Simulation summary

compound	symmetry	system	theory	remark	calculated bandgap [eV]	experiment
AlSc2P3	P-6m2	under 10 GPa	LDA	-	0.00	-
BN	Fmm2	-0.75% biaxial strain in the (010) plane	GFN1-xTB (tight binding)	-	3.84	unstrained BN (phase not stated): band gap 6.4 eV (300 K, indirect)
GeMoCSn	R3m	on the lattice of GeVCSn	LDA	-	0.00	-
Al2InGaO6	R3	at 6 GPa	HSE06@PBE	-	5.18	-
Be2CaAs2	P-3m1	+1% [0001] uniaxial strain	r2SCAN	-	0.98	-
ordered TaNbCTe0.5S0.5	Pmm2	+2% [010] uniaxial strain	revPBE	-	0.00	-
CrB-type AlHf	-	-	PBEsol	-	0.00	-
AlPS4	I222	-	PBE+D3(BJ)	-	2.27	-
Ti2Si3C5	P3m1	-1% [0001] uniaxial strain	HSE06	doubtful: the step to a band edge, which was taken from another method's bands, may not hold here	2.02	-
ZnCdMgO3	Imm2	-	AM05	-	0.75	-
ordered Sn0.5Ge0.5AlO3	R3	biaxially strained by +1.2% in the (0001) plane	GLLB-SC	-	2.42	-
Li3As	P6/mmm	-	HSE06@PBE	-	1.50	-